First-principles data

formula, space group, method, result
Eu2H2(BH4)Cl, "Cm, no. 8", DFT-HSE06, band gap by HSE06 2.56 eV
KMn3O4, "I-4, no. 82", r2SCAN+U, net magnetic moment 0.5 μB per atom
CaCu4P2, "P4_2/mnm, no. 136", r2SCAN+rVV10, volume 14 Å³ per atom
RbInO2, R-3m, r2SCAN+rVV10, density 6.30 g/cm³; energy above competing phases -72 meV/atom; cohesive energy 4.11 eV/atom
Ba7Cu3H17, "P6_3mc, no. 186", DFT-r2SCAN, formation energy -0.5 eV per atom
NiO, Fm-3m, r2SCAN+U, net magnetic moment 0.0 μB per atom
ordered Hg0.8Cd0.2O, "C2, no. 5", r2SCAN+rVV10, shear modulus 8 GPa; Young's modulus 24 GPa
K5Cu3Br9, "I4mm, no. 107", r2SCAN+rVV10, largest atomic moment 0.34 μB; magnetisation 0.00 T; lead of parallel spins over the best other order -2 meV per magnetic atom
MgRh2P2, "P3_221, no. 154", DFT-r2SCAN, volume 17 Å³ per atom
SrIrPtSnSi, "P4/nmm, no. 129", DFT-r2SCAN, volume 20 Å³ per atom
Fe4CoNiAs6, "P2_1/m, no. 11", DFT-r2SCAN, largest atomic moment 2.12 μB; magnetisation 0.00 T; size of the spin polarisation at Fermi level 0.0 %; lead of parallel spins over the best other order -124 meV per magnetic atom
NaAgSe, "P4_2/mmc, no. 131", DFT-r2SCAN, net magnetic moment 0.0 μB per atom